Calculated properties

MgZn<sub>2</sub>Se<sub>3</sub> (Cc), (101) surface, terminated by MgZn<sub>2</sub>Se<sub>3</sub> over MgZn<sub>2</sub>Se<sub>3</sub>, from the bulk band edges | hybrid DFT (HSE06) | VBM depth below vacuum: 6.4 eV
m-hafnium oxide, substitutional Ta on the Hf site complexed with substitutional Si on the Hf site (Ta<sub>Hf</sub>–Si<sub>Hf</sub>) | hybrid DFT (HSE06) (remark: some electrons of Si_Hf–Ta_Hf(-2) may be the host's own; some electrons of Si_Hf(-2) may be the host's own) | pair binding energy ((Si<sub>Hf</sub>-Ta<sub>Hf</sub>)′′ formed from Si<sub>Hf</sub>′′ + Ta<sub>Hf</sub><sup>×</sup>, positive if bound): 0.11 eV
In<sub>2</sub>O(PO<sub>4</sub>) (P-1) | DFT (r2SCAN) | ΔE<sub>f</sub>: -2.1 eV per atom
Hf<sub>3</sub>O<sub>3</sub>N<sub>2</sub> (Cm), substitutional S on the N site (S<sub>N</sub>), Wyck. 2a, frac. coords. 0.62 0 0.69 | r2SCAN with HSE06 band edges | unpaired electron number in the q = +1 state: 0.00 | unpaired electron number in the q = -2 state: 1
pentatungsten trisilicide (I4/mcm), (110) surface, terminated by a half layer of Si over 2 W | DFT (r2SCAN) | displacement of surface silicon atoms away from the middle of the slab: -0.01 Å
Ti4C3N (R-3m), neutral C vacancy, site 3a at 0 0 0, C-rich | DFT (r2SCAN) | formation energy E<sub>f</sub>: 1.0 eV
CuAl (C2/m), (001) surface, terminated by Cu over Al | DFT (r2SCAN) | work function Φ: 4.7 eV
Cu<sub>2</sub>InAlSe<sub>4</sub> (I-4), (101) surface, terminated by Cu over Se and Cu, from the bulk band edges | hybrid DFT (HSE06) | VBM depth below vacuum: 5.7 eV
inverse perovskite Sr<sub>3</sub>SnO, Sn vacancy (V<sub>Sn</sub>) | r2SCAN+rVV10 with HSE06 band edges (remark: further charges may be stable) | ε(+2/+1) − E<sub>v</sub>: 0.15 eV | E<sub>c</sub> − ε(+2/+1): 0.00 eV | ε(+1/0) − E<sub>v</sub>: 0.16 eV | donor ionization energy (+1/0): 0.00 eV
MnFeGe (P-3m1), Sb as a dilute alloying solute | DFT (r2SCAN) (remark: it replaces Ge) | dissolution energy at saturation: 0.86 eV | volume change of the host lattice: 9.6 Å³ per solute atom
BaTm<sub>2</sub>CoO<sub>5</sub> (Pnma), (100) surface, terminated by 2 O over Tm | r2SCAN+U | surface energy: 1.2 J/m^2
zirconium silicate (I4<sub>1</sub>/amd), substitutional La on the Zr site complexed with substitutional Al on the Si site (La<sub>Zr</sub>–Al<sub>Si</sub>) | PBE0 (remark: Al_Si–La_Zr(+2) can rearrange into a lower defect; the host may rearrange around Al_Si–La_Zr(+2); the host may rearrange around Al_Si–La_Zr(+1)) | ε(+2/+1) − E<sub>v</sub>: 0.45 eV
plutonium oxyfluoride (P4/nmm), (101) surface, terminated by OF over Pu, from the bulk band edges | DFT (r2SCAN) | VBM depth below vacuum: 2.9 eV
orthorhombic Nb₂Pd₃Se₈ (Pbam), Ce-for-Pd substitution, 4g site at (0.14, 0.28, 0), under growth conditions most favorable to the defect | r2SCAN with HSE06 band edges (remark: further charges may be stable) | formation energy E<sub>f</sub> of the defect with charge +2 for a Fermi level at the top of the valence band: 1.00 eV | formation energy E<sub>f</sub> of the defect with charge +1 for a Fermi level at the top of the valence band: 1.22 eV | formation energy E<sub>f</sub> of the defect with charge 0 for a Fermi level at the top of the valence band: 2.06 eV
YTiGe (P4/nmm), (101) surface, terminated by a half layer of Ge over Ti | DFT (r2SCAN) | direction-averaged surface stress (tensile positive): 0.6 N/m
lithium metagermanate (Cmc2<sub>1</sub>), substitutional F on the O site (F<sub>O</sub>), site multiplicity 8, Wyckoff letter b, coordinates 0.15, 0.18, 0.4 | r2SCAN with HSE06 band edges | ZPL (h⁺ capture at q = -1): 3.88 eV | lattice relaxation energy for hole capture by the -1 charge state: 1.48 eV | ⟨ħω⟩ (h⁺ capture, initial q = -1): 56 meV | lower bound on the Huang–Rhys factor S for hole capture in charge state -1: 26.5 | classical NMP hole-capture barrier (initial charge state -1): 0.97 eV | vertical emission energy for radiative hole capture by the -1 state: 2.40 eV
LaTa<sub>3</sub>O<sub>9</sub> (Pnma), substitutional Zr on the La site (Zr<sub>La</sub>), under the most favorable growth conditions for the defect | r2SCAN with HSE06 band edges (remark: further charges may be stable) | formation energy E<sub>f</sub> of the defect with charge +1 for a Fermi level at the top of the valence band: -2.25 eV
CuPdF<sub>5</sub> (C2/c) | r2SCAN+rVV10 | calculated E<sub>CBM</sub> − E<sub>VBM</sub> in the gapped spin channel: 1.83 eV
Ge<sub>4</sub>SeS<sub>3</sub> (P-1), substitutional N on the S site (N<sub>S</sub>), Wyckoff 2i, x = 0.21, y = 0.69, z = 0.15, growth conditions giving the defect its lowest formation energy | r2SCAN+rVV10 with HSE06 band edges (remark: further charges may be stable) | formation energy E<sub>f</sub> of the defect with charge +1 for a Fermi level at the top of the valence band: 2.49 eV | formation energy E<sub>f</sub> of the defect with charge 0 for a Fermi level at the top of the valence band: 2.32 eV | formation energy E<sub>f</sub> of the defect with charge -1 for a Fermi level at the top of the valence band: 2.54 eV
SrCuSbOSe<sub>2</sub> (P2<sub>1</sub>/m), substitutional N on the O site (N<sub>O</sub>), under the most favorable growth conditions for the defect | r2SCAN with HSE06 band edges | formation energy E<sub>f</sub> of the defect with charge 0 for a Fermi level at the top of the valence band: 3.45 eV | formation energy E<sub>f</sub> of the defect with charge -1 for a Fermi level at the top of the valence band: 3.50 eV
MgPSeS<sub>2</sub> (C2/m), substitutional Br on the S site (Br<sub>S</sub>) | r2SCAN+rVV10 with HSE06 band edges | ε(+1/0) − E<sub>v</sub>: 1.62 eV | donor ionization energy (+1/0): 1.83 eV | acceptor ionization energy (0/−1): 2.04 eV | E<sub>c</sub> − ε(0/−1): 1.41 eV
Ba2MgB6O12 (R-3), N on O's site, site 18f at 0.05 0.22 0.41 | DD-RSH-CAM | ε(+1/0) − E<sub>v</sub>: 1.77 eV | donor ionization energy (+1/0): 7.71 eV | acceptor ionization energy (0/−1): 4.24 eV | E<sub>c</sub> − ε(0/−1): 5.24 eV
Cd<sub>4</sub>Te<sub>2</sub>SeS (I-42m), S vacancy (V<sub>S</sub>), under the most favorable growth conditions for the defect | r2SCAN+rVV10 with HSE06 band edges (remark: further charges may be stable) | energy of defect formation with the Fermi level at the gap centre: 1.06 eV
C (Fd-3m), Ge on C's site next to P on C's site | DFT (r2SCAN) | pair binding energy ((Ge<sub>C</sub>-P<sub>C</sub>)<sup>•</sup> formed from Ge<sub>C</sub><sup>×</sup> + P<sub>C</sub><sup>•</sup>, positive if bound): -1.95 eV | pair binding energy ((Ge<sub>C</sub>-P<sub>C</sub>)<sup>×</sup> formed from Ge<sub>C</sub><sup>×</sup> + P<sub>C</sub><sup>×</sup>, positive if bound): -1.69 eV